Computed values

Calculations on Nb4SiC2P (space group P-6m2) with DFT-r2SCAN yield a bulk modulus of 225 GPa.